According to HSE06 with spin–orbit coupling, BaAg2GeTe3S (P1) has an intrinsic Seebeck coefficient at 300 K of -122 μV K⁻¹, an intrinsic Seebeck coefficient at 600 K of -63 μV K⁻¹ and an intrinsic Seebeck coefficient at 900 K of -47 μV K⁻¹.
According to HSE06, TmMgSn (I4/mmm) has an intrinsic a-axis thermopower at 300 K of 2 μV K⁻¹, an intrinsic a-axis thermopower at 600 K of 1 μV K⁻¹, an intrinsic a-axis thermopower at 900 K of 2 μV K⁻¹, an undoped c-axis Seebeck coefficient at 300 K of -7 μV K⁻¹, an undoped c-axis Seebeck coefficient at 600 K of -12 μV K⁻¹ and an undoped c-axis Seebeck coefficient at 900 K of -15 μV K⁻¹.
At the r2SCAN with spin–orbit coupling level, PtSeS (P3m1) (remark: The undoped crystal's own electrons and holes change the coefficient by 10 μV/K or more up to 10¹⁸ per cm³ at 300 K, up to 10¹⁹ at 600 K and up to 10²⁰ at 900 K, and the second set's often at heavier doping and lower temperature too. Those values, of which some even have their sign reversed, hang on the gap, and on giving electrons and holes the same relaxation time. r2SCAN usually makes a gap too narrow. HSE06 gives these bands a gap of 0.58 eV) shows an intrinsic Seebeck coefficient at 300 K of -223 μV K⁻¹, an intrinsic Seebeck coefficient at 600 K of -146 μV K⁻¹ and an intrinsic Seebeck coefficient at 900 K of -112 μV K⁻¹.
According to HSE06 with spin–orbit coupling, RhSi (rhodium silicide) (P2_1/c) has a Seebeck coefficient along the most conductive principal axis at 300 K without doping of -4 μV K⁻¹, a Seebeck coefficient along the most conductive principal axis at 600 K without doping of -9 μV K⁻¹, a Seebeck coefficient along the most conductive principal axis at 900 K without doping of -19 μV K⁻¹, a zero-doping Seebeck coefficient at 300 K in the second most conductive principal direction of -35 μV K⁻¹, a zero-doping Seebeck coefficient at 600 K in the second most conductive principal direction of -52 μV K⁻¹ and a zero-doping Seebeck coefficient at 900 K in the second most conductive principal direction of -57 μV K⁻¹.
At the HSE06 with spin–orbit coupling level, α-tin monosulfide shows an intrinsic a-axis thermopower at 600 K of -52 μV K⁻¹, an intrinsic a-axis thermopower at 900 K of -36 μV K⁻¹, an undoped b-axis Seebeck coefficient at 600 K of 216 μV K⁻¹, an undoped b-axis Seebeck coefficient at 900 K of 158 μV K⁻¹, an undoped c-axis Seebeck coefficient at 600 K of -544 μV K⁻¹ and an undoped c-axis Seebeck coefficient at 900 K of -428 μV K⁻¹.
At the r2SCAN with spin–orbit coupling level, CdSnSbAs (Cc) (remark: The undoped crystal's own electrons and holes change the coefficient by 10 μV/K or more up to 10¹⁹ per cm³ at 300 K, up to 10¹⁹ at 600 K and up to 10²⁰ at 900 K, and the second set's often at heavier doping and lower temperature too. Those values, of which some even have their sign reversed, hang on the gap, and on giving electrons and holes the same relaxation time. r2SCAN usually makes a gap too narrow. HSE06 gives these bands a gap of 0.09 eV) shows a Seebeck coefficient along the most conductive principal axis at 300 K without doping of -69 μV K⁻¹, a Seebeck coefficient along the most conductive principal axis at 600 K without doping of -51 μV K⁻¹, a Seebeck coefficient along the most conductive principal axis at 900 K without doping of -48 μV K⁻¹, a zero-doping Seebeck coefficient at 300 K in the second most conductive principal direction of -71 μV K⁻¹, a zero-doping Seebeck coefficient at 600 K in the second most conductive principal direction of -62 μV K⁻¹ and a zero-doping Seebeck coefficient at 900 K in the second most conductive principal direction of -65 μV K⁻¹.
According to r2SCAN with spin–orbit coupling, CaZnSi (P6_3/mmc) (remark: The undoped crystal's own electrons and holes change the coefficient by 10 μV/K or more up to 10²⁰ per cm³ at 300 K, up to 10²⁰ at 600 K and up to 10²⁰ at 900 K, and the second set's often at heavier doping and lower temperature too. Those values, of which some even have their sign reversed, hang on the overlap, and on giving electrons and holes the same relaxation time. r2SCAN can close a real gap. HSE06 gives these bands no gap) has an intrinsic Seebeck coefficient at 300 K of -20 μV K⁻¹, an intrinsic Seebeck coefficient at 600 K of -26 μV K⁻¹ and an intrinsic Seebeck coefficient at 900 K of -25 μV K⁻¹.
According to HSE06 with spin–orbit coupling, InSnSe3 (P-1) has a Seebeck coefficient along the most conductive principal axis at 300 K without doping of 1 μV K⁻¹, a Seebeck coefficient along the most conductive principal axis at 600 K without doping of 1 μV K⁻¹, a Seebeck coefficient along the most conductive principal axis at 900 K without doping of -1 μV K⁻¹, a zero-doping Seebeck coefficient at 300 K in the second most conductive principal direction of 5 μV K⁻¹, a zero-doping Seebeck coefficient at 600 K in the second most conductive principal direction of 8 μV K⁻¹ and a zero-doping Seebeck coefficient at 900 K in the second most conductive principal direction of 13 μV K⁻¹.
At the r2SCAN with spin–orbit coupling level, ordered CaTe0.8S0.2 (Immm) shows an intrinsic Seebeck coefficient at 900 K of -219 μV K⁻¹.
According to r2SCAN with spin–orbit coupling, ordered GeTe0.75S0.25 (P2/c) (remark: The undoped crystal's own electrons and holes change the coefficient by 10 μV/K or more up to 10¹⁸ per cm³ at 600 K and up to 10¹⁹ at 900 K, and the second set's often at heavier doping and lower temperature too. Those values hang on the gap, and on giving electrons and holes the same relaxation time. r2SCAN usually makes a gap too narrow. HSE06 gives these bands a gap of 0.65 eV) has a Seebeck coefficient along the most conductive principal axis at 300 K without doping of 20 μV K⁻¹, a Seebeck coefficient along the most conductive principal axis at 600 K without doping of 24 μV K⁻¹, a Seebeck coefficient along the most conductive principal axis at 900 K without doping of 23 μV K⁻¹, a zero-doping Seebeck coefficient at 300 K in the second most conductive principal direction of 346 μV K⁻¹, a zero-doping Seebeck coefficient at 600 K in the second most conductive principal direction of 218 μV K⁻¹ and a zero-doping Seebeck coefficient at 900 K in the second most conductive principal direction of 176 μV K⁻¹.
According to HSE06 with spin–orbit coupling, BaSe3 (barium triselenide) (P-42_1m) has an intrinsic a-axis thermopower at 900 K of -562 μV K⁻¹ and an undoped c-axis Seebeck coefficient at 900 K of -742 μV K⁻¹.
According to HSE06 with spin–orbit coupling, MgHg2CdSe4 (I-42m) has an intrinsic Seebeck coefficient at 600 K of -667 μV K⁻¹ and an intrinsic Seebeck coefficient at 900 K of -436 μV K⁻¹.
According to HSE06 with spin–orbit coupling, Nb5Ga13 (Cmmm) has an intrinsic a-axis thermopower at 300 K of 13 μV K⁻¹, an intrinsic a-axis thermopower at 600 K of 28 μV K⁻¹ and an intrinsic a-axis thermopower at 900 K of 42 μV K⁻¹.
At the HSE06 with spin–orbit coupling level, Sr3Ge2N2 (P2_1/m) shows a Seebeck coefficient along the most conductive principal axis at 300 K without doping of -3 μV K⁻¹, a Seebeck coefficient along the most conductive principal axis at 600 K without doping of -6 μV K⁻¹, a Seebeck coefficient along the most conductive principal axis at 900 K without doping of -9 μV K⁻¹, a zero-doping Seebeck coefficient at 300 K in the second most conductive principal direction of 2 μV K⁻¹, a zero-doping Seebeck coefficient at 600 K in the second most conductive principal direction of 4 μV K⁻¹ and a zero-doping Seebeck coefficient at 900 K in the second most conductive principal direction of 6 μV K⁻¹.
At the HSE06 with spin–orbit coupling level, ordered Sb2Se1.5S1.5 (P2_1/m) shows an intrinsic Seebeck coefficient at 900 K of -544 μV K⁻¹.
According to r2SCAN with spin–orbit coupling, Ca3TeS2 (P-3m1) has an intrinsic a-axis thermopower at 900 K of -130 μV K⁻¹ and an undoped c-axis Seebeck coefficient at 900 K of -909 μV K⁻¹.